First-principles data

## Sc2SbS in R3m, (11-20) surface, 7.4 Å film
r2SCAN+SOC results
mean density of states in a window of roughly ±0.2 eV centred on EF: 0.361 states/eV per atom